bare Mo(110) surface, surface Mo atom (bonded to H and 10 Mo; level with the adsorbate-free surface's top heavy atom; one of 2 alike) beside reacted HexSH (split into C6H13S (on Mo) and H (on Mo)), θ = 0.89 nm⁻² / r2SCAN+rVV10 (remark: other products may be lower) / bond length Mo-H: 2.05 Å / shortest bond length Mo-Mo: 2.65 Å / longest bond length Mo-Mo: 3.15 Å